Q: What does r²SCAN+rVV10 give for Ba3Mn2S6 (I4/mmm, tetragonal)?
A: The average phonon frequency of the Ba atoms is 85 cm^-1, the average phonon frequency of the Mn atoms is 182 cm^-1 and the average phonon frequency of the S atoms is 191 cm^-1.

Task: estimate the r²SCAN with spin–orbit coupling result for holes in MgZn2P2 (P-3m1) (remark: The undoped crystal's own electrons and holes change the coefficient by 10 μV/K or more up to 10¹⁸ per cm³ at 900 K, and the second set's often at heavier doping and lower temperature too. Those values hang on the gap, and on giving electrons and holes the same relaxation time. r2SCAN usually makes a gap too narrow. HSE06 gives these bands a gap of 1.22 eV).
Answer: S (600 K, doping 1e+18 cm⁻³) 644 μV/K, S (600 K, doping 1e+19 cm⁻³) 447 μV/K, S (600 K, doping 1e+20 cm⁻³) 254 μV/K and S (600 K, doping 1e+21 cm⁻³) 90 μV/K

Q: What does r²SCAN+U give for Y2CoTiO6 (P2_1/c, monoclinic)?
A: The maximum phonon wavenumber is 695 cm^-1, the arithmetic mean of the phonon frequencies is 340 cm^-1, the first-moment Debye temperature is 651 K, the largest phonon band gap is 29 cm^-1, the energy of zero-point lattice vibrations is 63.2 meV/atom and the constant-volume specific heat (Cv, 298 K) is 0.515 J/g·K.

Task: estimate the HSE06 with spin–orbit coupling result for holes in YPSe4 (P-1, triclinic).
Answer: S (900 K, doping 1e+18 cm⁻³) 734 μV/K, S (900 K, doping 1e+19 cm⁻³) 536 μV/K, S (900 K, doping 1e+20 cm⁻³) 338 μV/K and S (900 K, doping 1e+21 cm⁻³) 143 μV/K

Task: estimate the r²SCAN result for barytocalcite BaCa(CO3)2.
Answer: maximum phonon wavenumber 1592 cm^-1, highest zone-center longitudinal optical phonon frequency 1592 cm^-1, arithmetic mean of the phonon frequencies 524 cm^-1, first-moment Debye temperature 1006 K, largest phonon band gap 304 cm^-1 and energy of zero-point lattice vibrations 97.5 meV/atom

Q: What does r²SCAN give for Cu2ZnSiTe2S2 (C2, monoclinic)?
A: The 1D RMS atomic displacement (Si, 0 K) is 4.9 pm, the 1D RMS atomic displacement (Si, 300 K) is 8.8 pm, the 1D RMS atomic displacement (S, 0 K) is 5.0 pm, the 1D RMS atomic displacement (S, 300 K) is 9.4 pm, the 1D RMS atomic displacement (Cu, 0 K) is 5.3 pm and the 1D RMS atomic displacement (Cu, 300 K) is 12.5 pm.

Q: What does r²SCAN give for LaHfTaO6 (P-31c, trigonal) (at 300 K)?
A: The phonon thermal conductivity along the a axis is 5.1 W/m·K, the lattice thermal conductivity κl in the b direction is 5.1 W/m·K and the κL,c is 3.8 W/m·K.

Task: estimate the r²SCAN+U result for CoNbO4 (C2/m, monoclinic).
Answer: average on-site force constant of Co 464 N/m, average on-site force constant of Nb 594 N/m and average on-site force constant of O 275 N/m